Computed values

Formula & Space group & Case & Functional & Remark & Result \\
\hline
amorphous 2:1:2 indium-gallium-zinc oxide & - & O atom (bonded to 1 In and 3 Zn at 1.96 to 2.19 Å), defect-free, quenched sample 5 & LAK on r2SCAN geometries & such values missed their lab check; a learned potential made the glass & ¹⁷O NMR quadrupolar coupling parameter C_Q -2.93 MHz \\
Sb at the bcc Mo Σ9 (221)[1-10] symmetric tilt GB & - & substituting on the most open Mo site, one solute atom per 0.89 nm² & DFT (r2SCAN) & this method missed its lab check & E$_{seg}$ vs. substitutional solute in bulk Mo (E$_{seg}$ < 0: segregation favored) -1.12 eV \\
GaN & P6$_3$mc & cleavage along a (10-10) plane decorated with Li interstitials, wurtzite structure, 1.51 Li per nm² or 1 per 4 primitive cells of the plane, neutral cell, cut between atomic planes 1.84 Å apart, with Ga and N outermost on both sides & DFT (r2SCAN) & not checked against measurements & change in relaxed ideal work of fracture per Li atom (energy at the new surface minus that in the bulk, negative if embrittling) -2.90 eV; relative change in relaxed work of separation with respect to the pure crystal -18.9 %; relaxed W$_{sep}$ (total for the two surfaces) 3.01 J/m² \\
third transition state in the aqueous cleavage of the Hf-O bond of Hf(OSiH3)2(OH)-OSiH3 (a cluster model of a silicate of Hf) by HF & - & 3 further explicit waters, etchant at 1 mol/L, a path on which the metal first binds the new group; at this point: Hf-O breaks & B3LYP-D4/C-PCM & - & internuclear distance of the scissile Hf–O bond to the leaving group 2.906 Å; absolute value of the imaginary frequency 82 1/cm \\
In-Ga-O in the amorphous phase (In:Ga at. ratio 2:1) & - & O atom (bonded to 3 In; 2.76 Å from the defect) at two interstitial H from a split H2 (charge 0; as one H on metal and a hydroxyl; the metals nearest to either H are In at 1.8 Å, Ga at 2.6 Å, In at 2.7 Å, In at 2.7 Å and In at 2.8 Å) & HSE06 on r2SCAN geometries & such values missed their lab check; a learned potential made the glass & ¹⁷O NMR quadrupolar coupling parameter C_Q 5.33 MHz \\
a Ga dangling bond (backed by two As and one O) near the interface of Al2O3 on Ga-terminated GaAs(001) & - & 0.5 Å into the GaAs from interface 2, the lower cation-terminated (001) face of GaAs against Al2O3, total charge 0, reaction: Ga• + HF → Ga-F + H & hybrid DFT (HSE06) & one path at one site in one model; not checked against measurements & E(separated products) − E(separated reactants) 0.51 eV \\
Si$_2$H$_6$ adsorbate on Rh(111) predosed with 1.3 hfac per square nanometre & - & 1.57 nm² cell, hfac: hexafluoroacetylacetonate & rev-vdW-DF2 & it may split as it lands & total net Bader charge summed over the adsorbate atoms 0.03 e; work function change upon adsorption, ΔΦ 0.00 eV; highest adsorbate normal-mode frequency (harmonic approximation) 2168 1/cm \\
reaction Ir(EtCp)(chd)* → Ir(chd)* + (EtCp)* on Ir(111) precovered with 5.6 CO per nm² & - & 1.61 nm² cell, chd: 1,3-cyclohexadiene & RPBE//rev-vdW-DF2 & DFT didn't follow the whole path; the saddle is mainly another motion than the bond's breaking; the reactant is unbound in this method, so this means little & activation energy from the adsorbed reactant 1.94 eV \\
oxidation of the Si-Si bond in the silicon cluster model SiH$_2$F-SiH$_3$ by aqueous H$_2$O$_2$/HCl & - & 3 further explicit waters, etchant at 1 mol/L, its parts already together, one-step oxidation & ωB97M-V/C-PCM//B3LYP-D4 & this method missed its lab check; the change with temperature is unreliable & decadic logarithm of the Eyring–Polanyi rate per bond in s⁻¹ at 80 °C with the pre-formed etchant complex at 1 mol dm⁻³ -3.7 \\
coherent, periodic (001) multilayer of perovskite-phase BaTiO$_3$ and BaSnO$_3$ & - & 2 and 2 cation planes in turn, stress-free, space group Amm2 & HSE06 on r2SCAN+rVV10 geometries & not checked against measurements & calculated band gap 3.41 eV \\
beta-Ga$_2$O$_3$ & C2/m & Fe$_\text{Ga}$-Ge$_\text{Ga}$, charge 0, spin 2, on the Ga site with 4 O at a mean 1.84 Å and the Ga site with 6 O at a mean 2.00 Å, about C1 symmetry, nucleus: O with 2 Ga at 1.79 to 1.90 Å and 1 Fe at 2.06 Å, 2.06 Å from the atom with the most spin & PBEsol on HSE06 geometries & - & isotropic hyperfine parameter a for ¹⁷O -12.1 MHz; axial component of the ¹⁷O hyperfine tensor, (A∥ − A$_{iso}$)/2 -2.06 MHz; ¹⁷O quadrupolar coupling constant C$_Q$ -4.21 MHz; spin density integrated over the atom's Voronoi cell 0.078 electrons \\
gas-phase protolysis Pt(CH3)3Cp + N2H4 → Pt(NH2NH)(CH3)3 + CpH & - & - & r2SCAN-D4//ωB97X-D3(BJ) & the same calculation in ωB97M-V missed its lab check on activation energies; the saddle lies below the separated products & ΔH‡(298 K) relative to separated reactants on the singlet surface 54.1 kJ mol⁻¹ \\
amorphous 10:1:1 indium-gallium-zinc oxide & - & H atom (neighbours In at 1.82 Å (which has 5 O), In at 1.99 Å (4 O); nearest O at 2.60 and 2.66 Å) at an O vacancy with one H 2.6 Å away (charge -1; as H on metal; the missing O was bonded to 3 In; the metals nearest to the vacant site are In at 1.9 Å, In at 2.2 Å, In at 2.3 Å, In at 2.9 Å and Zn at 3.2 Å) & DFT (r2SCAN) & such values missed their lab check, which had only other elements; a learned potential made the glass; it may ionize in a larger cell; metals trap two of the electrons, and in HSE06 such forms are almost never as stable as charge +1 & ²H quadrupole coupling C_Q (eQV_zz/h) 0.061 MHz; EFG asymmetry parameter η 0.23 \\
SiH2(NHtBu)2 adsorbed on hydroxylated rutile SnO2(110), with 4.7 terminal OH and 4.7 bridging OH per nm² & - & coverage 0.58 per nm², intact & RPBE-D3//r2SCAN+rVV10 & not checked against measurements; depends on the slab's thickness; at best metastable, as a reacted form is lower in r2SCAN+rVV10 & energy of adsorption, negative when adsorption is favorable -0.82 eV \\
H-covered Ge(111) with one adatom bound to each topmost Ge & - & etch step (*Ge)GeH(OH)2 + HCl(g) → *GeH + GeHCl(OH)2(g) (HCl breaking the last Ge-Ge back bond), 1.25 nm² cell & HSE06-D3(BJ)//r2SCAN+rVV10 & its k-points omit Γ, so the gap may be too wide & calculated energy gap E$_g$ of the thin slab with its surface states prior to the reaction 1.82 eV; highest occupied level of the slab relative to the vacuum level before reaction -4.92 eV; lowest unoccupied level of the slab relative to the vacuum level before reaction -3.10 eV; calculated band gap of the thin slab at the transition state, including surface states 1.82 eV; calculated electronic gap of the thin product slab (surface states included, no gas-phase products present) 1.82 eV; highest occupied orbital energy ε$_{HOMO}$ of the slab relative to E$_{vac}$ (post-step, any volatile product removed) -4.87 eV \\
Ga-Zn-O in the amorphous phase (Ga:Zn at. ratio 2:1) & - & O atom (bonded to 3 Ga; 3.10 Å from the defect) at interstitial H (charge -1; as a hydroxyl; nearest metals Ga at 2.4 Å, Zn at 2.5 Å, Zn at 3.1 Å, Ga at 3.1 Å and Zn at 3.2 Å) & DFT (r2SCAN) & not checked against measurements; a learned potential made the glass; it may ionize in a larger cell; metals trap two of the electrons; without the cell's charged background, about 0.2 eV higher per unit of positive charge; with the core hole its sign may differ & initial-state O 1s core-level binding energy shift relative to the O average in the defect-free film 0.68 eV; initial-state oxygen 1s core-electron binding energy minus that of the same atom without the defect 0.23 eV \\
Au on Ru's site in amorphous Ru70Ta30 & - & mean over sites & DFT (r2SCAN) & a learned potential made the glass & Bader charge on the Au atom -0.85 e; QTAIM atomic volume of Au 17.9 Å3; local magnetic moment of Au 0 Bohr magnetons; nearest-neighbor distance of Au 2.61 Å \\
Ta(CH$_3$)Cl$_2$* + CH$_3$* formation from Ta(CH$_3$)$_2$Cl$_2$* on the (10-11) plane of ε-TaN with a terminating N layer & - & - & optB88-vdW//rev-vdW-DF2 & the same calculation in rev-vdW-DF2 missed its lab check; an earlier saddle may be higher & activation energy from the adsorbed reactant 0.25 eV \\
rhombohedral YOF & R-3m & Pd on Y's site, in the growth that favours it most, with chemical potentials relative to the elements of -0.08 eV for Pd and -8.27 eV for Y & r2SCAN with HSE06 band edges & not checked against measurements & formation energy in the +1 charge state with the Fermi level at the valence band maximum 1.27 eV; formation energy in the 0 charge state with the Fermi level at the valence band maximum 2.93 eV; formation energy in the -1 charge state with the Fermi level at the valence band maximum 4.71 eV; formation energy in the -2 charge state with the Fermi level at the valence band maximum 8.84 eV; formation energy in the -3 charge state with the Fermi level at the valence band maximum 13.86 eV; E$_{form}$ (E$_F$ at midgap) 1.39 eV \\
Ga-Zn-O in the amorphous phase (Ga:Zn at. ratio 5:1) & - & H atom (of a hydroxyl; nearest O at 1.009 and 1.60 Å; its O has Ga at 1.87 Å (which has 4 O), Ga at 1.91 Å (4 O)) at interstitial H (charge +1; as a hydroxyl; nearest metals Ga at 2.4 Å, Ga at 2.5 Å, Ga at 2.5 Å, Zn at 3.0 Å and Ga at 3.1 Å) & LAK on r2SCAN geometries & such values missed their lab check, which had only other elements; a learned potential made the glass & ²H quadrupole coupling C_Q (eQV_zz/h) 0.169 MHz; EFG asymmetry parameter η 0.08 \\
ZrHfO$_4$ & Pc & Al$_\text{Hf}$-Sr$_\text{Hf}$, polar orthorhombic phase, Hf and Zr in alternate (001) planes, charge -3, atom: O with 1 Al at 1.82 Å, 1 Zr at 2.00 Å and 1 Sr at 2.36 Å, 1.8 Å from the defect & r2SCAN ΔSCF & such values missed their lab check & ΔE$_B$(O 1s) relative to the same site in the perfect lattice -0.85 eV; O 1s XPS chemical shift vs. the mean of all oxygen sites in the defect-free crystal -1.07 eV; initial-state contribution to the O 1s core-level shift relative to the same site in the perfect crystal -1.00 eV; screening contribution to the O 1s binding-energy shift with respect to the corresponding site in the pristine crystal 0.15 eV \\
extra Ag atom in OSG (SiCOH) with a CH3:Si ratio of 1:3 & - & charge -1, Fermi level at mid-gap, mean over cells' lowest sites & DFT (r2SCAN) & not checked against measurements; the glass is a bond-switching model & solution energy with respect to elemental bulk Ag 4.22 eV; solution energy relative to a free silver atom 1.35 eV \\
heavily lead-doped AlN (P63mc, 2.78% of the aluminum replaced, 1.3×10²¹ dopant atoms/cm³) & - & periodic array of neutral dopants, at the undoped r2SCAN lattice, no spin-orbit coupling & HSE06 on r2SCAN geometries & not checked against measurements & calculated mean energy of the minority-spin Pb s level in the gap (above the valence band edge) 4.31 eV; calculated bottom of the minority-spin Pb s level in the gap (above the valence band edge) 4.14 eV; calculated top of the minority-spin Pb s level in the gap (above the valence band edge) 4.37 eV; filling of the minority-spin Pb s level in the gap 0.0 %; share on Pb of the minority-spin Pb s level in the gap 36 % \\
Ga-Zn-O in the amorphous phase (Ga:Zn at. ratio 1:5) & - & Zn atom (bonded to 4 O; 2.71 Å from the defect) at an O vacancy (charge +2; the missing O was bonded to 5 Zn; nearest metals Zn at 2.3 Å, Zn at 2.3 Å, Zn at 2.4 Å, Zn at 2.6 Å and Zn at 2.7 Å) & DFT (r2SCAN) & such values missed their lab check; a learned potential made the glass; includes a lasting rearrangement of the glass & C_Q (e²qQ/h) of ⁶⁷Zn 30.8 MHz; EFG asymmetry parameter η 0.16 \\
solid Cu3(C11H24N3)2(NMe2) (C11H24N3 has SMILES CN(C)C(=NC(C)(C)C)[N-]C(C)(C)C) & - & molecular crystal, space group P21/c, 4 formula units per primitive cell & rev-vdW-DF2 & this method missed its lab check on differences between like compounds; this functional's sublimation energies depend on the pseudopotentials & E$_{sub}$ (no ZPE or thermal corrections) 150.6 kJ mol⁻¹; approximate solid-to-gas enthalpy change at 298 K (static energy change − 2RT) 145.7 kJ mol⁻¹; cohesive energy of the crystal relative to unrelaxed molecules 161.3 kJ mol⁻¹; intramolecular energy change on going from the crystal conformation to the relaxed gas-phase conformation -10.7 kJ mol⁻¹ \\
monoclinic HfO$_2$ & P2$_1$/c & Ba$_\text{Hf}$-C$_\text{O}$, charge +1, spin 1/2, on the O site with 3 Hf at a mean 2.08 Å, about C1 symmetry, nucleus: Hf with 6 O at 2.07 to 2.22 Å and 1 C at 2.37 Å, 2.37 Å from the atom with the most spin & hybrid DFT (HSE06) & this charge is never the stable one; the isotropic part lacks core polarization & smallest-magnitude principal value of the ¹⁷⁷Hf hyperfine tensor -11.6 MHz; ¹⁷⁷Hf principal hyperfine coupling constant (middle by magnitude) -16.2 MHz; largest-magnitude principal value of the ¹⁷⁷Hf hyperfine tensor -17.8 MHz \\
amorphous In-Ga oxide (In:Ga = 1:2) & - & Ga atom (bonded to 5 O; 3.12 Å from the defect) at interstitial H (charge -1; as H on metal; nearest metals Ga at 1.7 Å, In at 2.1 Å, Ga at 2.5 Å, Ga at 3.1 Å and Ga at 3.4 Å) & LAK on r2SCAN geometries & such values missed their lab check; a learned potential made the glass; usually not the lowest form at this charge & ⁷¹Ga quadrupole coupling C_Q (eQV_zz/h) 15.5 MHz \\
polar orthorhombic (Pca21) Hf$_{0.25}$Zr$_{0.75}$O$_2$ with Si on 6.25% of the cation sites & - & stress-free, one quasi-random Zr23Hf7Si2O64 cell, single domain, axis 1 the long one and 3 along the polarization as counted from fluorite & r2SCAN+rVV10 & not checked against measurements; a more distorted form of the stress-free polar phase is lower; uncertain, as one strain is very soft & piezoelectric charge constant d33 -3.6 pm/V; piezoelectric charge constant d31 -5.2 pm/V; piezoelectric charge constant d32 -1.7 pm/V; piezoelectric charge constant d15 -9.4 pm/V; piezoelectric charge constant d24 12.1 pm/V \\
protolysis CuI + CH$_3$CH(CH$_3$)OH → Cu(CH$_3$CH(CH$_3$)O) + HI (gas phase) & - & - & PBE0-D3(BJ)//ωB97X-D3(BJ) & the same calculation in ωB97M-V missed its lab check on transition metals' reaction enthalpies & Δ$_r$H(298 K) 166.0 kJ mol⁻¹ \\
Al$_2$Au & Fm-3m & point defect Ru$_\text{Al}$ & optB86b-vdW on r2SCAN geometries & not checked against measurements & solution energy of Ru relative to bulk Ru and bulk Al 2.19 eV \\
SiI$_2$OCH(CH$_2$N(CH$_3$)$_2$)(CH$_3$) adsorbed on Ni/Si-terminated NiSi(010) (axes b < a < c) & - & - & optB88-vdW//rev-vdW-DF2 & the same calculation in rev-vdW-DF2 missed its lab check; the surface itself rearranges & formation energy (against CH4(g), NH3(g), H2O(g), SiH4(g), HI(g) and H2(g)) -0.39 eV \\
SiH3 adsorbed on Co/Si-terminated CoSi(100) precovered with 1.9 (EtCp) per nm² & - & 1.56 nm² cell & rev-vdW-DF2 & - & shortest interfacial Si–Co bond, adsorbate Si to surface Co 2.26 Å; shortest bond from adsorbate Si to surface Si 2.78 Å; shortest interfacial H–Co bond, adsorbate H to surface Co 1.56 Å; max. Si-H bond length (adsorbate) 1.75 Å \\